| Formula | Symmetry | System | Theory | Remark | Result | measured |
|---|---|---|---|---|---|---|
| elementary step RuCl(CO)2* → RuCl(CO)* + CO* on RuAl(110) with mixed Al/Ru termination | - | - | optB88-vdW//rev-vdW-DF2 | the same calculation in rev-vdW-DF2 missed its lab check | activation barrier from the adsorbed reactant 0.15 eV | - |
| (Ca, Hf) co-doped layered hexagonal GaN with 8.33% Ca and 8.33% Hf on the cation sites, layers held flat | - | Ga40Ca4Hf4N48 SQS supercell, one configuration, coherent with wurtzite (0001) at 0% biaxial strain | r2SCAN+rVV10 | not checked against measurements | lattice constant a 3.262 Å; lattice constant c 4.998 Å | - |
| reaction SiO* → O* + Si* on Si-terminated Mo3Si(110) precovered with 17.7 Si per nm² | - | slab cell with a surface area of 1.35 nm² | rev-vdW-DF2 | not checked against measurements; the surface itself rearranges; the search may have missed a lower arrangement of the layer | reaction energy (each species adsorbed separately) -0.20 eV | - |
| orthorhombic (Pca2_1) HfO2(001) ferroelectric capacitor with C-terminated TiC(111) electrodes at zero bias | - | 8 cation planes thick, rock-salt TiC strained to fit the film, single domain, polarization counted from cubic fluorite | r2SCAN+rVV10 | not checked against measurements; an electrode reconstructed; an interface reacted | out-of-plane electric field in the film (negative if it opposes the polarization) 6.8 MV/cm | - |
| a shorted capacitor of polar (Pca21) Hf0.5Zr0.5O2 (001) between O-ended IrO2(100) electrodes | - | 8 cation planes thick, ordered alloy, rutile IrO2 strained to fit the film, abrupt single-domain model, polarization counted from cubic fluorite, with 1/2 O added and 1/2 H added for each outermost cation at its top interface, polarized away from the top interface, at the interface that the polarization points toward | r2SCAN+rVV10 | not checked against measurements; the film reconstructed here | areal density of contacts from the film's Zr to the electrode's Ir 7.6 per nm²; shortest length of contacts from the film's Zr to the electrode's Ir 2.96 Å; mean length of contacts from the film's Zr to the electrode's Ir 3.26 Å | - |
| amorphous-phase Ga2O3 | - | Ga atom (bonded to 6 O at 1.92 to 2.15 Å), melt-quench model no. 7, without defects | r2SCAN with semicore states | such values missed their lab check; a learned potential made the glass | quadrupole coupling C_Q of ⁷¹Ga 19.1 MHz | - |
| hydroxylated α-Al2O3(0001), with 15.3 bridging OH per nm² | - | surface O atom (bonded to H and 2 Al, and to La of the adsorbate; donating 2 H bonds to O; 0.1 Å above the adsorbate-free surface's top heavy atom) beside intact adsorbed LaCp3, coverage 0.73 per nm² | HSE06 ΔSCF on r2SCAN+rVV10 geometries | its lab check passed, but had no case like this | core-level O 1s binding energy (from the vacuum level of the adsorbate-free surface, calibrated to one measured line) 535.45 eV; core-level O 1s binding-energy shift (relative to the substrate's own line) 1.29 eV | - |
| NiAl ALD (thermal, substrate: Al-terminated NiAl(100), pulse 1: NiCl2, pulse 2: AlH3(N(CH3)3)) | - | doses: 10 Pa for 2 s then 100 Pa for 10 s, with 5 s purges | a mean-field microkinetic model on rev-vdW-DF2 (worse than guessing on published processes) | this model missed its lab check; growth may be false or begin too cold, as the functionals may put it too far downhill; growth from the precursor alone may be false; saturation is unsure, as dense layers rebuild the surface; by-products leave only because the model's crowding weakens their binding; unlimited, CVD-like growth from an endless supply of gas, off the film's composition, with solid C favoured; the amount may depend on the film's assumed reach; the co-reactant alone keeps depositing its own metal | net Al growth per cycle (400 °C) 290000 atoms/nm²; net Ni growth per cycle (400 °C) 40 atoms/nm² | - |
| TiAlN2 | I41/amd, #141 | S bound to the N vacancy, S environment Al_3Ti_3N_2 | r2SCAN | - | Bader charge of S -1.61 e; Bader volume of S 16.7 Å³ | - |
| gallium zinc oxide (amorphous, 5 Ga per 1 Zn) | - | Ga atom (bonded to 4 O; to 5 O without the defect; 3.54 Å from the defect) at interstitial H (charge -1; as H on metal; nearest metals Ga at 1.5 Å, Ga at 2.4 Å, Ga at 2.6 Å, Ga at 3.0 Å and Ga at 3.1 Å) | LAK on r2SCAN geometries | such values missed their lab check; a learned potential made the glass; usually not the lowest form at this charge | quadrupole coupling C_Q of ⁷¹Ga -23.6 MHz | - |
| interstitial hydrogen close to the interface of SiO2 with the (1-100) face of 4H-SiC | - | 5.6 Å into the 4H-SiC from interface 2, bonded to 1 C at charge +1, bonded to 4 Si at charge -1 | HSE06 | one site in one model | net spin moment (charge state +1) 0.00 μB; length of the H atom's shortest bond, to C (charge state +1) 1.110 Å; intrinsic atomic orbital (IAO) charge of the H atom (charge state +1) 0.27 e | - |
| SiO2(101) (α-cristobalite, single SiOH: 4.9 nm⁻²) | - | O atom (in C9H21O3Ti; bonded to C and Ti; one of 3 alike) of the adsorbed product of the step O-SiMe3* + Ti(OiPr)4 → O-Ti(OiPr)3* + SiMe3(OiPr) (earlier: SiMe3(NMe2) binds at O-H and loses NMe2 as HNMe2), adsorbed at an areal density of 0.61/nm² | r2SCAN ΔSCF on r2SCAN+rVV10 geometries | not checked against measurements; the product may have lower forms | core-level O 1s binding-energy shift (relative to O bonded to C and Ti in gaseous Ti(OiPr)4) 0.77 eV; initial-state part of the O 1s shift (relative to O bonded to C and Ti in gaseous Ti(OiPr)4) 1.37 eV; final-state (screening) part of the O 1s shift (relative to O bonded to C and Ti in gaseous Ti(OiPr)4) -0.60 eV | - |
| zircon-type hafnium silicate | - | v_O–Ti_Hf complex, in the q = 0 charge state | r2SCAN | such values missed their lab check | initial-state O 1s binding-energy shift from the perfect crystal (one atom 1.9 Å from the defect's centre, the lower in value of 2 sorts there) 0.02 eV; initial-state O 1s binding-energy shift from the perfect crystal (one atom 1.9 Å from the defect's centre, the higher in value of 2 sorts there) 0.37 eV; initial-state O 1s binding-energy shift from the perfect crystal (mean over 2 atoms 2.1 Å from the defect's centre) 0.11 eV; initial-state O 1s binding-energy shift from the perfect crystal (one atom 2.9 Å from the defect's centre) 0.15 eV; initial-state O 1s binding-energy shift from the perfect crystal (mean over 2 atoms 3.1 Å from the defect's centre) -0.04 eV; initial-state O 1s binding-energy shift from the perfect crystal (mean over 2 atoms 3.3 Å from the defect's centre) -0.15 eV | - |
| AlH2F adsorbed on Al-terminated Ni2Al3(10-11) | - | - | rev-vdW-DF2 | - | zero-point energy change on adsorption 0.04 eV; net Bader charge on the adsorbate -1.27 e; work function change on adsorption (one adsorbate per 1.21 nm²) 0.38 eV; highest harmonic wavenumber of the adsorbate 1854 cm-1 | - |
| OSG (SiCOH) with a Si-CH2-Si to Si-O-Si ratio of 1:3 (Si32C16O48H32 cell) | - | reaction Si-C + H2S → Si-SH + H-C of one molecule with one Si-C bond, at one 1.9 Å bond picked for a low product, with the attacked Si bonded to 1 O and 3 C, and the leaving C to 2 H and 2 Si at angles of 108°, 109° and 117° to the bond, at the transition state | r2SCAN+rVV10 | the glass is a bond-switching model | Bader charge of the attacked Si 2.79 e; Bader charge of the leaving C -1.26 e; Bader charge of the molecule's S -0.29 e; Bader charge of the transferred H 0.26 e | - |
| indium gallium oxide (amorphous, 1 In per 5 Ga) | - | O atom (bonded to 1 In and 2 Ga; 3.10 Å from the defect) at interstitial H (charge -1; as a hydroxyl; nearest metals Ga at 2.2 Å, Ga at 2.4 Å, In at 2.7 Å, In at 3.0 Å and Ga at 3.2 Å) | LAK on r2SCAN geometries | such values missed their lab check; a learned potential made the glass; metals trap two of the electrons, and in HSE06 such forms are almost never as stable as charge +1; includes a lasting rearrangement of the glass | quadrupole coupling C_Q of ¹⁷O 5.52 MHz | - |
| elementary step Si3H8* → SiH3SiHSiH3* + H* on CoSi(100) (Co/Si termination, CO precoverage 3.4 nm⁻²) | - | slab cell with a surface area of 1.17 nm² | harmonic transition-state theory on RPBE//rev-vdW-DF2 | it may split as it lands; the barrier may be too low, as DFT didn't follow the whole path | log10 of the forward rate constant in s⁻¹ (200 °C) 13.0; log10 of the forward rate constant in s⁻¹ (300 °C) 13.1; log10 of the forward rate constant in s⁻¹ (400 °C) 13.1 | - |
| nickel(501) slab | Fm-3m, #225 | unreconstructed (100) vicinal | LDA on rescaled PBEsol geometries | not checked against measurements | surface energy 3.0 J/m² | Ni (Fm-3m): mean surface energy = 1.94 J/m² (at melting point, in vacuum, zero creep) |
| SiH(CH3)3* → SiH(CH3)2* + CH3* on Pt(111) | - | - | r2SCAN+rVV10//rev-vdW-DF2 | not checked against measurements | reaction energy (each species adsorbed separately) -1.19 eV | - |
| TiI4 adsorbed on Al-terminated Al3Ti(110) precovered with 17.1 H per nm² | - | 1.4 nm² cell | rev-vdW-DF2 | the surface itself rearranges; the layer rearranges into a higher form than its reference, and a lower one may exist; an adsorbed state may be short-lived; it may split as it lands; the search may have missed a lower arrangement of the layer | net Bader charge on the adsorbate -1.20 e; work function change on adsorption 0.46 eV; highest harmonic wavenumber of the adsorbate 269 cm-1 | - |
| titanium monosilicide | Pnma, #62 | S_i, energetically preferred site, S with 4 Ti and 4 Si neighbors, H2S as the S source, H2 released | RPBE on rescaled r2SCAN geometries | not checked against measurements | solution energy (without zero-point energy) 3.21 eV; solution energy (with zero-point energy from r2SCAN) 3.15 eV | - |
| reaction Hf(CH3O)(MeCp)2(CH3)(g) + SiCl4(g) → HfSi(s) + 2 cyclo[C(CH2)CHCHCHCH](g) + CO(g) + CH4(g) + 4 HCl(g) | - | - | rev-vdW-DF2 | this method missed its lab check, putting depositions too far uphill | electronic reaction energy 8.48 eV; reaction free energy with each gas at 1 bar (200 °C) 3.74 eV; reaction free energy with each gas at 1 bar (300 °C) 2.89 eV; reaction free energy with each gas at 1 bar (400 °C) 2.03 eV | - |
| o-hafnium oxide | Pca21, #29 | H_i–Mg_Hf complex, charge -1, C1 symmetry, local vibrational mode: the highest of 2, mainly a stretch of O-H | HSE06 at r2SCAN's lattice | - | harmonic wavenumber 3715 cm-1 | - |
| gallium antimonide | - | - | r2SCAN | - | top of the phonon bands (216-site supercell, without LO-TO splitting) 232 cm-1 | - |
| aqueous cleavage of the Si-O bond of Si(OSiH3)2F-OSiH3 (a cluster model of SiO2) by water (helped by acetic acid) | - | 3 extra explicit H2O, [etchant] = 1 M, associative pathway | r2SCAN-D4/SMD//B3LYP-D4 | this method missed its lab check | Gibbs energy barrier at 25 °C (largest rise from the reactants or any minimum reached first) 54.1 kJ/mol; log10 of the Eyring rate per bond in s⁻¹ (25 °C, 1 mol/L of etchant) 3.3 | - |
| gas-phase dissociation Ti(OMe)4(AsH3)⁻ (in loosely held pieces) → Ti(OMe)3(AsH3)⁻ + OCH3 | - | - | ωB97M-V//ωB97X-D3(BJ) | not checked against measurements; a ground state's spin is unsure | dissociation energy at 0 K 4.29 eV | - |
| indium gallium oxide (amorphous, 3 In per 1 Ga) | - | O atom (of those within 4 Å) whose 1s level changes most at an O vacancy holding one H (charge +1) | HSE06 on r2SCAN geometries | such values missed their lab check; a learned potential made the glass; some sites aren't minima in HSE06; some sites include a lasting rearrangement of the glass | size of the quadrupole coupling C_Q of ¹⁷O (mean over the 5 sites where it's bonded to 3 In and 1 Ga) 2.22 MHz; size of the quadrupole coupling C_Q of ¹⁷O (mean over the 7 sites where it's bonded to 4 In) 2.36 MHz | - |
| Ti2CN | I41/amd, #141 | Hf diffusion via vacancies, ordered compound, not a random alloy, X_Ti–V_Ti pair (X = migrating atom) | optB86b-vdW on r2SCAN geometries | not checked against measurements; activation energies built on it missed their lab check | migration barrier (along [100]) 4.67 eV; upper bound on the migration barrier (in all three dimensions) 5.22 eV; top of the highest hop in which the guest moves (above the lowest guest-vacancy pair) 4.40 eV | - |
| an extra Ga atom in densified amorphous SiO2 | - | charge +3, Fermi level at mid-gap, mean over cells' lowest sites | r2SCAN | not checked against measurements; the glass is a bond-switching model | solution energy (against bulk Ga) 5.63 eV; solution energy (against a free Ga atom) 2.79 eV | - |
| HZO | Pc, #7 | W_Hf–Al_Hf complex, polar o-phase, (001) planes stacked Hf/Zr/Hf/Zr, q = 0, spin state S = 1/2, local symmetry ~C1 | DD-PBE0 on HSE06 geometries | - | net spin on all the Al atoms 0.00 electrons; net spin on all the Hf atoms 0.01 electrons; net spin on all the O atoms 0.21 electrons; net spin on all the W atoms 0.74 electrons; net spin on all the Zr atoms 0.03 electrons | - |
| gaseous ScH(tBu)2 | - | name: bis(tert-butyl)hydridoscandium | B2GP-PLYP-D3(BJ)//ωB97X-D3(BJ) | not checked against measurements | vertical ionization energy 7.41 eV; adiabatic ionization energy 6.68 eV; adiabatic electron affinity (the anion is rearranged) 0.51 eV; anion vertical detachment energy (the anion is rearranged) 0.85 eV | - |
| amorphous In-Ga-Zn oxide (In:Ga:Zn = 1:2:1) | - | Ga atom (bonded to 4 O; 3.50 Å from the defect) at an O vacancy holding one H (charge -1; as H on metal; the missing O was bonded to 1 In and 2 Ga; nearest metals Ga at 1.7 Å, Ga at 2.1 Å, Ga at 2.5 Å, In at 3.2 Å and In at 3.4 Å) | r2SCAN | such values missed their lab check; a learned potential made the glass; metals trap two of the electrons, and in HSE06 such forms are almost never as stable as charge +1; includes a lasting rearrangement of the glass | quadrupole coupling C_Q of ⁷¹Ga 16.6 MHz; field-gradient asymmetry η 0.86 | - |